First-principles data

Mo2SnB (R3m), on the lattice of Mo2SnC
functional: DFT-r2SCAN
average nearest-neighbour interatomic distance: 2.346 Å
⟨d⟩ from the B site to its 6 NNs: 2.178 Å

ScInTa2O8 (P2)
functional: DFT-r2SCAN
theoretical band gap: 4.2 eV